Task: estimate the PBE+D3(BJ) result for monoclinic InTlAlAs3 [No. 8].
Answer: formation enthalpy -0.13 eV/atom

Task: estimate the PBEsol result for ZnGe2O5 [Cmcm].
Answer: electron effective mass m* 0.24 m_e

Q: What does PBEsol give for Na2SbNbO6 [R-3] (remark: doubtful)?
A: The electron effective mass m* is 0.48 m_e.

Task: estimate the PBE+D3(BJ) result for trigonal ordered SnS0.25Se1.25Te0.5 [No. 156] (ε_biax = +3% in the (0001) plane).
Answer: atomic volume 26.7 Å3/atom

Task: estimate the rev-vdW-DF2 result for hexagonal MoVTe4 [No. 187].
Answer: unit cell dimension a 3.559 Å, c-axis lattice parameter 13.78 Å, theoretical density 7.225 g cm⁻³ and nearest-neighbor distance averaged over all atoms 2.716 Å

Q: What does PBEsol give for rutile RuO2 (at p = 6 GPa)?
A: The volume change is -2.038 %.

Q: What does PBE give for ScNbO4 [Cmmm] (-1.2% biaxial strain in the (010) plane)?
A: The distance from Nb to its farthest first-shell neighbor is 2.017 Å and the out-of-plane strain normal to (010) is 0.572 %.

Q: What does PW91 give for orthorhombic ordered SnHf0.5Ti0.5O3 [No. 38]?
A: The calculated minimum direct energy gap is 2.098 eV.

Task: estimate the PBE+U result for TiSiO4 [F-43m] (started as I-4).
Answer: atomic volume 21.4 Å3/atom

Q: What does r²SCAN+rVV10 give for cubic Sc3BBi [No. 221]?
A: The average DOS within approximately ±0.2 eV of the Fermi level is 0.515 states/eV per atom.

Q: What does MACE-MPA-0 (machine-learned potential) give for monoclinic GeSiN2O [No. 4] (ε_biax = +2% in the (100) plane)?
A: The E_strain is 6.542 meV/atom and the ⟨σ∥⟩ (tension positive) is 3.913 GPa.

Q: What does PBE give for cubic Ag2CoAl [No. 225]?
A: The largest on-site spin moment is 1.377 μ_B.